DFT results

Calculations on a V_La (q = 0) center (next to 5 Ga and 2 Rh) in La-Rh-Ga compound La4RhGa3 in Pmm2 (32-atom host supercell, chemical potentials taken from the elemental phases) with r2SCAN meta-GGA yield a ΔE_f of 2.6 eV. Calculations on a neutral Pd vacancy (10-fold site) in Pd7BiAs2 in Fmmm (30-atom cell, from the pure elements) with r²SCAN+SOC (remark: doubtful: it includes the strain energy of another functional's geometry) yield a ΔE_f of 0.8 eV. Calculations on a neutral O interstitial in BaCuN in P-1 (36-atom cell, from the pure elements) with MACE-MPA-0 (machine-learned potential) yield a ΔE_f of -2.8 eV. Calculations on a Ge_Ti (q = 0) center (14-fold site) in Ti5GeSi2 in Fmmm (32-atom host supercell, chemical potentials taken from the elemental phases) with DFT (PBEsol) (remark: doubtful: it relaxed to a cell whose proportions differ from the given one's by over 8%) yield a ΔE_f of 1.8 eV. With r²SCAN+D3(BJ)-ATM, we obtain for a V_Cd (q = 0) center in francium cadmium selenide Fr2CdSe2 in Ibam (30-atom host supercell, chemical potentials taken from the elemental phases) (remark: doubtful: it includes the strain energy of another functional's geometry) a ΔE_f of 3.6 eV. Calculations on a V_Bi (q = 0) center (next to 6 Au and 1 Ge) in Au4GeBi2 in P21/m (28-atom host supercell, chemical potentials taken from the elemental phases) with r2SCAN meta-GGA (remark: doubtful: it includes the strain energy of another functional's geometry) yield a ΔE_f of 0.4 eV. With r2SCAN meta-GGA, we obtain for a Pt_Ru (q = 0) center in Ti-Ru-Pt compound Ti2RuPt5 in Pbam (32-atom host supercell, chemical potentials taken from the elemental phases) a ΔE_f of -0.5 eV. With r²SCAN+D3(BJ), we obtain for a neutral In interstitial in InGaSSe in C2/m (24-atom cell, from the pure elements) a ΔE_f of 2.1 eV. With HSE06 hybrid DFT, we obtain for a V_Se (q = 0) center (next to 2 Sn and 1 Ti) in titanium tin platinum selenide TiSn2PtSe8 in P2/m (24-atom host supercell, chemical potentials taken from the elemental phases) (remark: doubtful: it includes the strain energy of another functional's geometry) a ΔE_f of 1.0 eV. With DFT (PBEsol), we obtain for a V_Hf (q = 0) center (site 3 of 3) in a sheet of Hf3ZrS2Se6 (36-atom host supercell, chemical potentials taken from the elemental phases) a ΔE_f of 6.0 eV. Calculations on a Sb_Mg (q = 0) center in MgCu2SbS4 in I-42m (32-atom host supercell, chemical potentials taken from the elemental phases) with HSE06 hybrid DFT (remark: doubtful: it includes the strain energy of another functional's geometry) yield a ΔE_f of 3.9 eV. Calculations on a Ta_i (q = 0) center in Hf2Ta2SSe7 in P3m1 (36-atom host supercell, chemical potentials taken from the elemental phases) with r2SCAN meta-GGA (remark: doubtful: it includes the strain energy of another functional's geometry) yield a ΔE_f of 1.2 eV.